hexagonal SiC (space group P6_3mc, no. 186), Al interstitial at the C-core 90° basal Shockley partial dislocation, 4H polytype, Burgers vector 1/3⟨1-100⟩, line along ⟨11-20⟩, glide plane (0001), core structure: glide set, with the double-period reconstruction, one defect per 12.3 Å of line by r2SCAN (remark: this method missed its lab check in Si) => binding energy to the dislocation (positive = attractive) at a Fermi level 0.48 eV above the VBM 2.14 eV, binding energy to the dislocation (positive = attractive) at a Fermi level 2.4 eV above the VBM 6.99 eV
cubic Si (space group Fd-3m, no. 227), Pt interstitial at the perfect 60° dislocation, Burgers vector 1/2⟨110⟩, line along ⟨110⟩, glide plane (111), core structure: glide set, with a 5/7 ring and its core atoms paired along the line, one defect per 15.4 Å of line by r2SCAN (remark: this method missed its lab check) => binding energy to the dislocation (positive = attractive) at a Fermi level 0.21 eV above the VBM 1.46 eV, binding energy to the dislocation (positive = attractive) at a Fermi level 0.34 eV above the VBM 1.46 eV